First-principles data

formula, symmetry, functional, "best power factor with electrons, as a mean over directions, by a model fitted to full matrix elements [μW/(cm K²)]"
PrScO3, Pnma, "a model fitted to full electron-phonon transport (PBEsol, on bands fitted to HSE06's)", 5.2